DFT results

PBEsol gives the band of the twist of NH2 bonded to two Hf (mixed with the wag of NH2 bonded to two Hf; 4 modes per cell) on aminated monoclinic HfO2(001), with 3.8 bridging NH2 and 3.8 bridging OH per nm² (in-plane cell area of 1.1 nm²) (remark: such values missed their lab check in r2SCAN+rVV10) an intensity-weighted average harmonic wavenumber of 666 cm^-1.
rev-vdW-DF2 gives Mo(NH)(CO)4 on Mo/N-terminated β-Mo2N(001) (remark: some starts fell apart, so it may be short-lived) a d_min(Mo–N), adsorbate Mo to surface N of 2.20 Å, a shortest Mo_ads–Mo_surf distance of 2.71 Å, a d_min(C–Mo), adsorbate C to surface Mo of 2.12 Å, a d_min(O–Mo), adsorbate O to surface Mo of 2.17 Å, a d_min(N–Mo), adsorbate N to surface Mo of 2.09 Å and a d_max(Mo-C) within the adsorbate of 2.33 Å.
harmonic transition-state theory on optB88-vdW//rev-vdW-DF2 gives the reaction SiI2CH3* → CH3* + SiI2* on Si-terminated tetragonal MoSi2(112) (remark: the same calculation in rev-vdW-DF2 missed its lab check on barriers; only an estimate, as no saddle converged) a log10 of the rate constant of the forward reaction in s⁻¹ at 200 °C of 0.8, a log10 of the rate constant of the forward reaction in s⁻¹ at 300 °C of 2.9 and a log10 of the rate constant of the forward reaction in s⁻¹ at 400 °C of 4.4.
harmonic transition-state theory on RPBE//rev-vdW-DF2 gives the reaction Zn(C2H5)2F* + MoOF3* → MoO(C2H5)F3* + Zn(C2H5)F* on Mo(110) (remark: the barrier may be far too high, as the path may not begin at the reactant's lowest pose; only an estimate, as no saddle converged) a log10 of the backward rate constant in site⁻¹ s⁻¹ at 300 °C and unit coverages of 4.4.
r²SCAN+rVV10 predicts that one Na atom on substrate-free monolayer 1H-WS2 with an isolated O_S point defect in the top S sublayer (as-landed position, atom supplied from below) (remark: this method missed its lab check) has a height above the mid-plane of the sheet of -3.61 Å.
r²SCAN+rVV10 predicts that an MFM capacitor at 0 V (ferroelectric: tetragonal P4mm BaTiO3 (001), both electrodes: Au (001)) (17 cation planes thick, ending in BaO, fcc Au strained to fit the film, abrupt single-domain model) (remark: the same calculation in HSE06 missed its lab check) has an electron SBH at the interface on the tail side of the polarization vector of 1.40 eV, an EC − EF at the interface that the polarisation points towards of 0.91 eV, a hole injection barrier at the electrode from which the polarization points away of 0.82 eV and a hole Schottky barrier height with polarization pointing toward the interface of 1.31 eV.
r²SCAN with semicore states gives a Zn atom (bonded to 4 O at 1.97 to 2.05 Å) in amorphous multicomponent oxide with In, Ga and Zn cations in a mole ratio of 5:1:6 (melt-quench model no. 2, without defects) (remark: such values missed their lab check; a learned potential made the glass) a C_Q(⁶⁷Zn) of 17.7 MHz.
r2SCAN gives a Zn atom (bonded to 4 O; 2.58 Å from the defect) at interstitial H (charge +1; as a hydroxyl; nearest metals Ga at 2.4 Å, Zn at 2.6 Å, In at 2.7 Å, Ga at 2.8 Å and In at 2.9 Å) in amorphous In-Ga-Zn oxide (In:Ga:Zn = 2:2:1) (remark: not checked against measurements; a learned potential made the glass; without the cell's charged background, about 0.2 eV higher per unit of positive charge; with the core hole its sign may differ) a Zn 1s binding energy shift without final-state effects, relative to the Zn average in the defect-free film of 0.23 eV and an initial-state Zn 1s core-level binding energy shift relative to the same atom in the defect-free structure of 0.48 eV.
r2SCAN gives an O atom (bonded to 1 In, 1 Ga and 2 Zn; 2.34 Å from the defect) at an O vacancy (charge +2; the missing O was bonded to 3 In and 1 Ga; nearest metals Ga at 2.2 Å, In at 2.2 Å, In at 2.3 Å, In at 2.6 Å and Ga at 3.4 Å) in non-crystalline InGaZnO4 (remark: such values missed their lab check; a learned potential made the glass) a C_Q (e²qQ/h) of ¹⁷O of 3.37 MHz and a η (EFG) of 0.48.
RPBE//r²SCAN+rVV10 predicts that the reaction Hf* + 4 F* + 2 H(Me2amd)(g) → Hf vacancy + HfF2(Me2amd)2(g) + 2 HF(g) (Me2amd = N,N'-dimethylacetamidinate) at a top Hf atom (originally bonded to already come out onto the surface, 6.3 Å from its site, and has 6 F) on surface-fluorinated monoclinic HfO2(-111) (F coverage: 18.3 atoms/nm²) (reconstructed surface, 1.31 nm² cell) (remark: r2SCAN+rVV10 missed its lab check on which materials etch; the surface has many rebuilt forms, and lower ones may exist; the surface is metastable, as it has a lower form) has an overall reaction energy per atom removed of 2.26 eV.
HSE06 on r²SCAN geometries predicts that an O atom (bonded to 1 In, 1 Ga and 2 Zn; 2.43 Å from the defect) at an O vacancy holding one H (charge -1; as H on metal; the missing O was bonded to 1 In and 2 Ga; nearest metals Ga at 1.8 Å, Ga at 1.8 Å, In at 2.1 Å, Ga at 3.6 Å and Ga at 3.6 Å) in amorphous multicomponent oxide with In, Ga and Zn cations in a mole ratio of 2:3:1 (remark: such values missed their lab check; a learned potential made the glass; it may ionize in a larger cell; metals trap two of the electrons, and in HSE06 such forms are almost never as stable as charge +1) has a C_Q (e²qQ/h) of ¹⁷O of 4.22 MHz.
PBEsol gives tetragonal (P42/nmc) Hf0.5Zr0.5O2 with La on 6.25% of the cation sites and compensating vacancies on 1.56% of the O sites (clamped to the polar phase's (111) plane at +3% biaxial strain, in its own lowest orientation, one quasi-random Hf15Zr15La2O63 cell) (remark: the same calculation in r2SCAN+rVV10 missed its lab check; the tetragonal cell is distorted, and is tetragonal only on average) a tr(ε^S)/3 (static, relative) of 34.6, a static permittivity normal to the film at fixed strain, with its fourfold axis at about 55° to the film's normal of 33.0, a lowest eigenvalue of the clamped static dielectric tensor of 25.5, an ε2^S (static, ε1^S ≤ ε2^S ≤ ε3^S, principal values) of 34.8 and an ε_max^S (static, largest principal value) of 43.5.
r2SCAN gives zb-GaN with 18.8% of the cations replaced by Be and 6.25% of the N sites left vacant for charge compensation (σ = 0, single SQS configuration, Ga39Be9N45) (remark: the same calculation in HSE06 missed its lab check) a computed electronic band gap (counting any defect levels) of 1.5 eV.
r²SCAN+rVV10 predicts that one Kr atom in glassy Si4O5N2 (at one supercell's bottleneck, ringed by 8 Si, 4 N and 4 O atoms and centred 1.77 Å from the nearest atom of the empty host, with a closest Kr–O contact of 2.53 Å) (remark: not checked against measurements; a learned potential made the glass) has an activation energy of permeability (peak of the lowest-barrier path across the glass, gas-phase reference) of 3.81 eV, an Ea for diffusion (highest transition state on the easiest route through the glass vs. the most stable site) of 3.66 eV and a ZPE correction to the permeation barrier of 0.02 eV.
r2SCAN predicts that the Au_Si–C_i pair in diamond cubic silicon [Fd-3m, cubic] (charge -2, Cs symmetry, atom: the defect's C, with 3 Si as neighbours) has a highest single-atom vibrational wavenumber with all other atoms frozen of 921 cm^-1, an Einstein wavenumber along the intermediate principal axis (all other atoms fixed) of 611 cm^-1 and a ν̃_E (softest axis, all other atoms fixed) of 308 cm^-1.
r²SCAN-D4//ωB97X-D3(BJ) gives the reactant complex of the gas-phase reaction HfCp2Cl2 + SiF(OH)(OSiH3)2 → Hf(OSiF(OSiH3)2)Cp2Cl + HCl (singlet; second reactant: a molecular model of a silanol beside a fluoride; surface modeled: silica) (remark: not checked against measurements) an enthalpy at 298 K with respect to the infinitely separated reactants of -40.6 kJ mol⁻¹.
scalar-relativistic r²SCAN gives a neutral Ba atom interacting with a neutral W atom in vacuum (screened-to-unscreened ratio of the internuclear potential, for the lowest state found) (remark: not checked against measurements) a φ(r = 0.9 Å) of 0.00752, a φ(r = 1 Å) of 0.00530 and a φ(r = 1.1 Å) of 0.00374.
LC-ωPBE-D3(BJ)/SMD//B3LYP-D4 with no outer waters predicts that the aqueous conversion of [Y(H2O)8]³⁺ (square antiprismatic, singlet) to [Y(H2O)9]³⁺ (tricapped trigonal prismatic, singlet) (balanced by liquid water) (remark: not checked against measurements) has a standard-state Gibbs free energy change (25 °C) of 20.9 kJ mol⁻¹.
rev-vdW-DF2//r²SCAN+rVV10 predicts that dimethylbis(methylcyclopentadienyl)hafnium adsorbed on bare (110) face of tungsten (A = 1.13 nm² per cell) (remark: this method missed its lab check on desorption; crowded by its periodic images; the adsorbed molecule has a nearly broken bond) has an adsorption energy for molecular (undissociated) adsorption, negative if favourable of -2.25 eV.
HSE06 predicts that the Zn_Ga defect in beta-gallium oxide [C2/m, monoclinic] (lowest formation energy configuration for each q) (remark: not checked against measurements) has an Ω_rel for q = +1 with EF at the valence-band maximum of 6.1 Å3 and a relaxation volume (charge state +1, electron reservoir at the CBM) of 13.5 Å3.
r²SCAN + T-matrix and Boltzmann transport predicts that a vacancy on C's site in 4H-SiC [P63mc] (4H polytype, hexagonal (h) C site, charge +2, no free-carrier scattering, averaged over directions) (remark: this method missed its lab check on dopants that give free carriers; the defect's scattering is probably a little low; a lower structure may have been missed; this charge state may not be the stable one) has a number density of defects degrading the 300 K lattice thermal conductivity by 10% of 3.3e+18 cm⁻³ and a number density of defects degrading the 300 K lattice thermal conductivity by 50% of 6.4e+19 cm⁻³.
r2SCAN predicts that tetragonal (P42/nmc) ZrO2 with Gd on 6.25% of the cation sites, Ge on 3.12% of the cation sites and compensating vacancies on 1.56% of the O sites (stress-free, one quasi-random Zr29Gd2GeO63 cell) (remark: the same calculation in r2SCAN+rVV10 missed its lab check) has an energy difference from the polar Pca2_1 phase, E − E(Pca2_1) of -24.0 meV per formula unit.
ωB97M-V//ωB97X-D3(BJ) gives the gas-phase ion-pair formation e⁻ + ZrCl4 → ZrCl3⁺ + Cl⁻ + e⁻ (remark: not checked against measurements) a thermodynamic energy threshold E_thr at 0 K of 9.16 eV.
PBEsol gives m-phase Hf0.5Zr0.5O2 (P21/c) with a germanium content of 6.25% of all cations (on a (001) polar-phase template at -2% epitaxial strain, in its own energetically favored orientation, one Hf15Zr15Ge2O64 quasirandom configuration) (remark: not checked against measurements) a tr(ε^S)/3 (static, relative) of 18.9, a static κ normal to the film at fixed strain, long axis out-of-plane, 2-fold axis in-plane of 16.0, an ε∞ (mean) of 5.15, a lowest eigenvalue of the clamped static dielectric tensor of 15.8, an ε2^S (static, ε1^S ≤ ε2^S ≤ ε3^S, principal values) of 20.0 and an ε_max^S (static, largest principal value) of 20.8.
r2SCAN predicts that an In atom (bonded to 6 O; to 5 O without the defect; 3.64 Å from the defect) at interstitial H (charge -1; as H on metal; nearest metals Ga at 1.6 Å, Zn at 2.4 Å, In at 2.7 Å, In at 3.3 Å and In at 3.3 Å) in amorphous multicomponent oxide with In, Ga and Zn cations in a mole ratio of 2:1:1 (remark: not checked against measurements; a learned potential made the glass; usually not the lowest form at this charge; without the cell's charged background, about 0.2 eV higher per unit of positive charge; with the core hole its sign may differ) has an In 1s binding energy shift without final-state effects, relative to the In average in the defect-free film of -0.20 eV and an initial-state In 1s core-level binding energy shift relative to the same atom in the defect-free structure of -0.33 eV.
PBE0-D3(BJ) predicts that the gas-phase reaction SiH3(GeH3) → SiH3 + GeH3 has a ΔH_diss(298 K) of the bond of 298.4 kJ mol⁻¹ and a reaction entropy at 298 K and 1 bar of 155 J/(mol K).
ωB97M-V//r²SCAN+rVV10 gives the reaction [C2H3O2]* + Ti(NMe2)4 → NMe2* + [C2H3O2]Ti(NMe2)3 (Ti(NMe2)4 = tetrakis(dimethylamido)titanium) at a full inhibitor layer of acetic acid (bound by AcOH + OH* → C2H3O2* + H2O; 3.4 per nm²), less one molecule per cell, on amorphous SiO2 film surface with an areal OH density of 4.1/nm² (A = 1.45 nm² per cell) (remark: not checked against measurements; one patch of a glass that a learned potential made; the slab has a lower form) a final-state energy with products adsorbed, relative to reactants at infinite separation of -1.41 eV.
r²SCAN ΔSCF on r²SCAN+rVV10 geometries gives an I atom (in H2ISi; bonded to Si, and to Ge of the surface) of reacted SiH2I2 (split into H2ISi (on Ge) and I (on Ge)) on Ge(100)-p(2×2) (clean, buckled dimers) (adsorption density 0.78 nm⁻²) (remark: its lab check passed, but had no case like this; other products may be lower) an I 3d5/2 binding energy (referenced to the vacuum level of the adsorbate-free surface, calibrated to one measured line) of 625.34 eV.
r²SCAN+rVV10 predicts that a supported W_4 cluster on bare θ-TaN(0001), Ta-terminated (best structure from the search, no reaction with the substrate) (remark: this method missed its lab check; the program warned about an electronic state; the slab's magnetism may be an artefact) has an Eb/n relative to isolated adatoms (positive = attractive) of 0.69 eV, a dissociation energy for loss of one atom as an isolated adatom of 1.27 eV, an E_f/atom, referenced to the bulk metal of 1.18 eV, an average binding energy per atom of the supported cluster, free-atom reference (positive = bound) of 7.18 eV and a fragmentation energy, N → 2 + 2 atoms, both fragments adsorbed of 1.08 eV.
ωB97X-D3(BJ) predicts that gaseous GaCl3(OH2) (name: aquatrichlorogallium) has a largest Cl–Ga–O bond angle of 105 °.
LDA gives t-HfO2:Ca (P42/nmc) with 3.12% Ca on the cation sublattice and 1.56% charge-compensating V_O on the O sublattice (on a (001) polar-phase template at 0% epitaxial strain, in its own energetically favored orientation, one Hf31CaO63 quasirandom configuration) (remark: not checked against measurements) a smallest of the three pseudocubic lattice parameters of 4.981 Å, a second-longest pseudocubic lattice parameter of 5.008 Å and a longest pseudocubic axis of 5.185 Å.
r2SCAN gives C at the fcc Cu Σ5 (310)[001] symmetric tilt GB (one segregated atom for every 0.81 nm² of boundary) (remark: this method missed its lab check) a solute trapping energy at the most stable trap site relative to an interstitial site in bulk Cu, negative if trapped of -0.96 eV.